NaSnAsSe3 [P21/m], 119Sn Mössbauer spectrum by r2SCAN+rVV10 -> δ(Sn) relative to CaSnO₃ or SnO₂ 3.51 mm/s, ΔE_Q(Sn) 0.60 mm/s, principal component of the electric field gradient at the tin site -6.65 ×10²¹ V/m², electric field gradient asymmetry η at the tin nucleus 0.71
K₂NdIO₆ [Fm3̄m, no. 225] by r²SCAN -> closest I–O contact distance 1.88 Å, closest Nd–O contact distance 2.33 Å, closest K–O contact distance 2.98 Å
YScS2 [R3m] by HSE -> calculated energy gap 0.00 eV
Ba₂Pd₅Ge₄ [Cmce, no. 64] by r²SCAN -> bandwidth of hyperbolic dispersion 0.00 eV, average interband ε₂ between 800 and 2500 nm 27